Calculated properties

Within r²SCAN+U, rhombohedral Ca<sub>33</sub>Mn<sub>4</sub>SnO<sub>38</sub> (R3) is found to have an E<sub>form</sub> of -3.08 eV per atom.
ErPd3Ge2 (#12) was studied in DFT-r2SCAN, where its E<sub>form</sub> equals -0.80 eV per atom.
Hg(NO3)2 (Ccce) was studied in r²SCAN+D4, where its E<sub>form</sub> equals -0.27 eV per atom.
orthorhombic CsHf<sub>6</sub>Si<sub>6</sub>Sb<sub>4</sub>Te<sub>2</sub> (Cmcm) was studied in r²SCAN+rVV10, where its E<sub>form</sub> equals -0.66 eV per atom.
Y3Ni8 (Im-3m) was studied in DFT-r2SCAN, where its E<sub>form</sub> equals -0.32 eV per atom.
Within DFT-r2SCAN, monoclinic InAlO<sub>3</sub> (C2/c) is found to have an E<sub>form</sub> of -2.55 eV per atom.
cubic GeSe (P2<sub>1</sub>3) was studied in DFT-r2SCAN, where its E<sub>form</sub> equals -0.17 eV per atom. In the lab, GeSe (Pnma) shows a formation enthalpy of -50.3 kJ/mol (298.15 K).
Within DFT-r2SCAN, cubic Ag<sub>3</sub>TaTe<sub>4</sub> (P-43m) is found to have an E<sub>form</sub> of -0.27 eV per atom.
trigonal InBO<sub>3</sub> (P-31c) was studied in DFT-HSE06, where its E<sub>form</sub> equals -2.12 eV per atom.
Within r²SCAN+U, LaFeGe2O7 (P3121) is found to have an E<sub>form</sub> of -2.28 eV per atom.
orthorhombic PdCu<sub>4</sub>AgAu<sub>6</sub> (Pmmm) was studied in DFT-r2SCAN, where its E<sub>form</sub> equals -0.09 eV per atom.
monoclinic Zr<sub>6</sub>N<sub>5</sub> (C2/m) was studied in DFT-r2SCAN, where its E<sub>form</sub> equals -1.80 eV per atom.